| Compound | Symmetry | Case | Method | Remark | Result |
|---|---|---|---|---|---|
| Ba$_{2}$MnS$_{3}$ | Pnma | neutral H interstitial ($\mathrm{H_{i}}$), 48-atom cell | mBEEF | not the ground state | net μ$_{spin}$ per cell 39 μB; largest single-site spin moment (m$_{max}$) 4.361 μB |
| Ga$_{5}$AlP$_{5}$As | P3m1 | neutral Ga vacancy ($\mathrm{V_{Ga}}$) (site 1 of 5), 48-atom cell | MS1 | doubtful: the moment doesn't fit the electron count, so bands are partly filled on this k-mesh | net μ$_{spin}$ per cell 1.667 μB; largest single-site spin moment (m$_{max}$) 0.274 μB |
| InSb | - | W substitutional on In ($\mathrm{W_{In}}$), 1 in 16 | r2SCAN | doubtful: the moment doesn't fit the electron count, so bands are partly filled on this k-mesh | net μ$_{spin}$ per cell 1.25 μB; largest single-site spin moment (m$_{max}$) 0.868 μB |
| W$_{3}$MoS$_{2}$Se$_{4}$Te$_{2}$ | P3m1 | Br substitutional on Se ($\mathrm{Br_{Se}}$) (site 3 of 4), 1 in 12 | HSE06+D3(BJ) | doubtful | net μ$_{spin}$ per cell 1 μB |
| alpha-V$_{2}$O$_{5}$ | Pmmn | Mn substitutional on vanadium ($\mathrm{Mn_{V}}$), 1 in 8 | PBEsol+U | - | net μ$_{spin}$ per cell 2 μB; largest single-site spin moment (m$_{max}$) 2.033 μB |
| Rb4RhO5 | I4 | Cl substituting for O (site 1 of 2), 1 in 15 | N12 | - | net μ$_{spin}$ per cell 8 μB; largest single-site spin moment (m$_{max}$) 1.257 μB |
| Bi$_{4}$Si$_{3}$O$_{12}$ | I-43d | Mg substitutional on Bi ($\mathrm{Mg_{Bi}}$), 1 in 8 | r2SCAN | - | net μ$_{spin}$ per cell 0.998 μB; largest single-site spin moment (m$_{max}$) 0.051 μB |
| ordered Mg$_{0.5}$Cd$_{0.5}$Se | P-4m2 | Sb substitutional on Se ($\mathrm{Sb_{Se}}$), 1 in 16 | r2SCAN+D4 | - | net μ$_{spin}$ per cell 1 μB; largest single-site spin moment (m$_{max}$) 0.340 μB |
| SrCaMnSe$_{3}$ | Cmcm | neutral Mn vacancy ($\mathrm{V_{Mn}}$), 36-atom cell | r2SCAN | not the ground state | net μ$_{spin}$ per cell 23 μB; largest single-site spin moment (m$_{max}$) 4.263 μB |
| Cd5Zn3S6Te2 | R3m | neutral S vacancy (site 5 of 6), 48-atom cell | r2SCAN | - | net μ$_{spin}$ per cell 0.000 μB; largest single-site spin moment (m$_{max}$) 0.000 μB |
| InGa2As3 | Pmm2 | neutral As-on-In antisite, 24-atom cell | r2SCAN+D4 | doubtful | net μ$_{spin}$ per cell 0.103 μB; largest single-site spin moment (m$_{max}$) 0.015 μB |
| ZnReF$_{6}$ | R-3 | Cd substitutional on Zn ($\mathrm{Cd_{Zn}}$), 1 in 4 | LDA | - | net μ$_{spin}$ per cell 12 μB; largest single-site spin moment (m$_{max}$) 2.302 μB |
| Ca$_{3}$MgO$_{4}$ | Pmmm | As substitutional on O ($\mathrm{As_{O}}$) (site 2 of 3), 1 in 16 | r2SCAN | - | net μ$_{spin}$ per cell 1 μB; largest single-site spin moment (m$_{max}$) 0.468 μB |
| olivine MnPO$_{4}$ | - | Ti substitutional on Mn ($\mathrm{Ti_{Mn}}$), 25% Ti | HSE06 | not the ground state | net μ$_{spin}$ per cell 13 μB; largest single-site spin moment (m$_{max}$) 4.550 μB |
| ordered Mg$_{0.4}$Cd$_{0.6}$Te | Cm | Mn substitutional on Cd ($\mathrm{Mn_{Cd}}$) (site 1 of 3), 1 in 9 | WC | - | net μ$_{spin}$ per cell 4.998 μB; largest single-site spin moment (m$_{max}$) 4.195 μB |
| chalcopyrite CuAlSe$_{2}$ | - | Ir substitutional on Al ($\mathrm{Ir_{Al}}$), 1 in 10 | r2SCAN | - | net μ$_{spin}$ per cell 2 μB; largest single-site spin moment (m$_{max}$) 1.085 μB |
| MgZnSn3O8 | Cm | neutral Sn vacancy (site 1 of 2), 26-atom cell | PBEsol | - | net μ$_{spin}$ per cell 4 μB; largest single-site spin moment (m$_{max}$) 0.453 μB |
| chalcopyrite AgGaS$_{2}$ | - | Te substitutional on Ag ($\mathrm{Te_{Ag}}$), 25% Te | WC | - | net μ$_{spin}$ per cell 0.919 μB; largest single-site spin moment (m$_{max}$) 0.240 μB |
| Mg$_{2}$Ga$_{3}$AlO$_{8}$ | C2/m | neutral Ga vacancy ($\mathrm{V_{Ga}}$) (6-fold site), 28-atom cell | LDA+SOC | - | net μ$_{spin}$ per cell 3 μB; largest single-site spin moment (m$_{max}$) 0.472 μB; maximum magnitude of the site-projected orbital moment 0.003 μB |
| Ag$_{3}$Cu$_{3}$P$_{2}$S$_{8}$ | P1 | Hg substitutional on Cu ($\mathrm{Hg_{Cu}}$) (site 2 of 3), 1 in 6 | r2SCAN | - | net μ$_{spin}$ per cell 0.974 μB; largest single-site spin moment (m$_{max}$) 0.213 μB |
| SiC$_{2}$N$_{4}$ | Pn-3m | Ge substitutional on N ($\mathrm{Ge_{N}}$), 1 in 16 | r2SCAN+rVV10 | - | net μ$_{spin}$ per cell 1 μB; largest single-site spin moment (m$_{max}$) 0.105 μB |
| YInO3 | P63cm | P substituting for O (site 3 of 4), 1 in 18 | PBEsol | - | net μ$_{spin}$ per cell 1 μB; largest single-site spin moment (m$_{max}$) 0.398 μB |
| Sn3PtS6Se2 | P3m1 | Sb substituting for Se (next to 3 Pt), 1 in 6 | LDA | doubtful | net μ$_{spin}$ per cell 0.000 μB; largest single-site spin moment (m$_{max}$) 0.000 μB |
| Li2CuRhO4 | P2/m | neutral Li vacancy (6-fold site), 32-atom cell | r2SCAN+D3(BJ) | - | net μ$_{spin}$ per cell 1 μB; largest single-site spin moment (m$_{max}$) 0.506 μB |
| TlIO$_{3}$ | R3m | neutral I antisite on the Tl site ($\mathrm{I_{Tl}}$), 45-atom cell | PBEsol | - | net μ$_{spin}$ per cell 2 μB; largest single-site spin moment (m$_{max}$) 1.126 μB |
| Zn2Cl3Br | Pmm2 | Sb substituting for Zn (next to 2 Br and 2 Cl), 1 in 8 | vdW-DF-cx | - | net μ$_{spin}$ per cell 1 μB; largest single-site spin moment (m$_{max}$) 0.727 μB |
| α-NiMoO4 | C2/m | Nb substituting for Mo (site 1 of 2), 1 in 4 | r2SCAN | - | net μ$_{spin}$ per cell 7 μB; largest single-site spin moment (m$_{max}$) 1.640 μB |
| Hg$_{2}$TeBr$_{3}$ | P2$_{1}$/c | neutral Li interstitial ($\mathrm{Li_{i}}$), 24-atom cell | LDA | doubtful: the moment doesn't fit the electron count, so bands are partly filled on this k-mesh | net μ$_{spin}$ per cell 0.832 μB; largest single-site spin moment (m$_{max}$) 0.211 μB |
| Sr3MoO6 | P21/c | P substituting for O (site 3 of 3), 1 in 24 | PBEsol | doubtful: the moment doesn't fit the electron count, so bands are partly filled on this k-mesh | net μ$_{spin}$ per cell 0.762 μB; largest single-site spin moment (m$_{max}$) 0.227 μB |
| Ti$_{2}$MnTe$_{6}$ | P-3m1 | neutral Mn self-interstitial ($\mathrm{Mn_{i}}$), 36-atom cell | HSE06 | doubtful | net μ$_{spin}$ per cell 16.15 μB; largest single-site spin moment (m$_{max}$) 4.290 μB |
| Tl$_{2}$CuAsO$_{4}$ | P2$_{1}$ | neutral Tl vacancy ($\mathrm{V_{Tl}}$) (4-fold site), 32-atom cell | PBEsol | doubtful | net μ$_{spin}$ per cell 1 μB |
| SrCaGe | F-43m | Lu substitutional on Ca ($\mathrm{Lu_{Ca}}$), 1 in 8 | r2SCAN | doubtful: the moment doesn't fit the electron count, so bands are partly filled on this k-mesh | net μ$_{spin}$ per cell 0.778 μB; largest single-site spin moment (m$_{max}$) 0.031 μB |